DFT results

Crystal; Symmetry; Case; Method; Remark; Result
Pt2SSe3; P3m1, No. 156; iron at the platinum position (FePt) (next to 3 S and 3 Se), 1 of 8 replaced; r2SCAN+rVV10; -; "mean density of states in a window of roughly ±0.4 eV centred on E_F 0.208 states/eV per atom; near-E_F spin polarization -22.92 %; total magnetic moment per cell 1.058 Bohr magnetons; largest single-site spin moment (m_max) 1.334 Bohr magnetons"
Mo8P5; Pm, No. 6; antimony at the phosphorus position (SbP) (site 3 of 5), 1 of 10 replaced; GAM; doubtful: it includes the strain energy of another functional's geometry; substitution energy 3.27 eV